DFT results

rhombohedral In₅NP₄ in R3m, uniaxial [0001] strain of +3% / SevenNet-0 (machine-learned potential) / strain energy 5.480 meV per atom / stress along the uniaxial loading direction (positive for tension) 2.412 GPa
metacinnabar (mercury sulfide), +3% (001) biaxial strain / Stillinger-Weber (force field) / strain energy 10.77 meV per atom / average in-plane normal stress (+ tensile, − compressive) 2.242 GPa
trigonal SnPtS₄ in P3̄m1, uniaxial [11̄00] strain of +4.5% / PET-OMat-S+D3(BJ) (machine-learned potential) / strain energy 15.87 meV per atom / stress along the uniaxial loading direction (positive for tension) 5.770 GPa
tetragonal FeRh₂In in P4/mmm, uniaxial [100] strain of -4.5% / MACE-MPA-0 (machine-learned potential) / strain energy 17.07 meV per atom / stress along the uniaxial loading direction (positive for tension) -8.531 GPa
tetragonal Al₂PAs in P4̄m2, [001] axis strained by +2.4%, remaining dimensions unchanged / GGA-PBEsol / strain energy 4.500 meV per atom / stress along the uniaxial loading direction (positive for tension) 2.769 GPa
wurtzite boron phosphide, [112̄0] axis strained by +3%, remaining dimensions unchanged / GGA-PBEsol / strain energy 12.48 meV per atom / stress along the uniaxial loading direction (positive for tension) 11.37 GPa
orthorhombic GaAl₂As₂Sb in Imm2, +3.6% (010) biaxial strain / PBEsol+D3(BJ) / strain energy 26.83 meV per atom / average in-plane normal stress (+ tensile, − compressive) 4.681 GPa
tetragonal zinc indium selenide in P4̄2m, +2% (001) biaxial strain / r2SCAN meta-GGA / strain energy 3.399 meV per atom / average in-plane normal stress (+ tensile, − compressive) 0.969 GPa
trigonal In₅GaP₅As in P3m1, +1% (112̄0) biaxial strain / GGA-PBEsol / strain energy 2.012 meV per atom / average in-plane normal stress (+ tensile, − compressive) 1.245 GPa
wolframite-type scandium niobate in P2/c, +1% (001) biaxial strain / CHGNet 0.3.0 (machine-learned potential) / strain energy 1.560 meV per atom / average in-plane normal stress (+ tensile, − compressive) 2.009 GPa
tetragonal hafnium titanate in I4₁md, [001] axis strained by +3.6%, remaining dimensions unchanged / rev-vdW-DF2 / strain energy 20.36 meV per atom / stress along the uniaxial loading direction (positive for tension) 15.56 GPa
monoclinic In₂ZrF₆ in C2/m, uniaxial [100] strain of +2% / PET-MAD-S 1.6 (machine-learned potential) / strain energy 0.793 meV per atom / stress along the uniaxial loading direction (positive for tension) 0.632 GPa
tetragonal Cs₂Na₂Mg₄SbAs₃ in I4mm, -1.2% (001) biaxial strain / WC / strain energy 1.583 meV per atom / average in-plane normal stress (+ tensile, − compressive) -0.726 GPa
CsAg2RhF6 in R-3, +1.6% uniaxial strain along [11-20], other dimensions held / GGA-PBEsol / strain energy 0.930 meV per atom / stress along the uniaxial loading direction (positive for tension) 1.055 GPa
tetragonal Cs₃RbTe₂ in P4̄m2, +1.5% (001) biaxial strain / r2SCAN+D3(BJ) / strain energy 1.435 meV per atom / average in-plane normal stress (+ tensile, − compressive) 0.269 GPa
tetragonal In₅PAs₄ in I4̄m2, +2.4% (001) biaxial strain / r2SCAN meta-GGA / strain energy 7.732 meV per atom / average in-plane normal stress (+ tensile, − compressive) 1.787 GPa
rhombohedral YZnPO in R3̄m, under +4.5% shear between [11̄00] and [112̄0] / r2SCAN+rVV10 / strain energy 6.597 meV per atom / stress in shear 2.883 GPa
cubic Mg₄TeSe₃ in Pm3̄m, +2% (111) biaxial strain / PET-OMat-S (machine-learned potential) / strain energy 6.399 meV per atom / average in-plane normal stress (+ tensile, − compressive) 2.212 GPa
CaTi2O4-type magnesium aluminate, uniaxial [100] strain of +2.25% / rigid-ion Morse (force field) / strain energy 5.439 meV per atom / stress along the uniaxial loading direction (positive for tension) 8.909 GPa
D022 TaNi3 in I4/mmm, -1.2% biaxial strain in the (001) plane / EAM (force field) / strain energy 3.467 meV per atom / average in-plane normal stress (+ tensile, − compressive) -3.971 GPa
1T-hafnium disulfide, +1.5% (0001) biaxial strain / rev-vdW-DF2 / strain energy 4.775 meV per atom / average in-plane normal stress (+ tensile, − compressive) 2.386 GPa
Cu2SnCl6 in R3, +3% biaxial strain in the (0001) plane, other dimensions held / rVV10 / strain energy 7.505 meV per atom / average in-plane normal stress (+ tensile, − compressive) 1.558 GPa
AlBN2 in Pm, +1.5% biaxial strain in the (100) plane, other dimensions held / r2SCAN+rVV10 / strain energy 7.041 meV per atom / average in-plane normal stress (+ tensile, − compressive) 8.200 GPa
Cu2HgSnTe4 in I-42m, +0.75% biaxial strain in the (001) plane / r2SCAN meta-GGA / strain energy 0.572 meV per atom / average in-plane normal stress (+ tensile, − compressive) 0.404 GPa